First-principles data

HfSeS in P3m1, Al substituting for Hf (site 1 of 2), 1 in 8 / r2SCAN (remark: doubtful: it includes the strain energy of another functional's geometry) / substitution energy 3.31 eV
2H-SiC in #186, neutral carbon-site vacancy (VC), supercell size: 36 atoms / PBE / mean outward shift of the defect site's first shell of neighbours -0.019 Å / largest shift of a host atom 0.031 Å